A slab model of the (001) surface of FeB (iron monoboride) (roughly 8 Å in thickness, outermost Fe sites occupied by Mn) was studied in DFT-PBEsol, where its mean distance to the nearest neighbour equals 1.916 Å, its height between the outermost atoms equals 6.950 Å and its distance from a replaced site to the nearest atom of the rest of the film equals 2.095 Å.
Within r²SCAN+rVV10, the (010) face of MoGeSi (Fdd2, No. 43) (11.0 Å thick film) is found to have a work function of 4.4 eV.
Within RPBE, the (10-10) face of RuCu2Al6 (P-3m1, No. 164) (14.1 Å thick film) is found to have a density of states within about 0.2 eV of the Fermi level of 0.464 states/eV per atom.
NiAs-type zirconium monotelluride was studied in DFT-PBEsol (remark: doubtful), where its mean Fermi velocity equals 3.372 10⁵ m/s.
Within DFT-PBE, the (001) face of fcc metallic silver (4.1 Å thick film) is found to have a density of states within about 0.2 eV of the Fermi level of 0.303 states/eV per atom.
W2Mo5 (C2/m, No. 12) was studied in EAM (force field) (remark: without LO-TO splitting), where its highest zone-center phonon frequency equals 269 cm⁻¹.
Within DFT-PBEsol, the (0001) face of InCu3O2 (R-3m, No. 166) (13.1 Å thick film) is found to have an ionization potential of 4.5 eV.
A two-dimensional structure of 1T-platinum disulphide (layer count 4) was studied in DFT-PBE, where its electron affinity equals 4.8 eV.
Li substituting for Cu in SrCu2As2 (I4/mmm) (1 in 10) was studied in DFT (LDA), where its density of states within about 0.4 eV of the Fermi level equals 0.341 states/eV per atom.
The (001) face of thenardite-type silver(I) sulfate (12.3 Å thick film) was studied in DFT-PBE, where its electron affinity equals 4.9 eV.
The (001) surface of rock-salt YBi (Fm-3m) (12.7 Å film) was studied in DFT-PBEsol, where its density of states within about 0.2 eV of the Fermi level equals 0.146 states/eV per atom.
V_Hf^{0} in Hf3TiO8 (P-43m, No. 215) (24-atom simulation cell) was studied in DFT-r2SCAN, where its net spin moment of the cell equals 4 μB and its largest spin moment on one atom equals 0.503 μB.